amorphous InGaZnO<sub>4</sub> cooled from the melt at 270 K/ps, O atom (bonded to 1 In, 1 Ga and 1 Zn at 1.82 to 2.02 Å), quenched structure 6, no defects
functional: r²SCAN with semicore states
remark: such values missed their lab check; a learned potential made the glass
oxygen-17 quadrupolar coupling C_Q: 5.57 MHz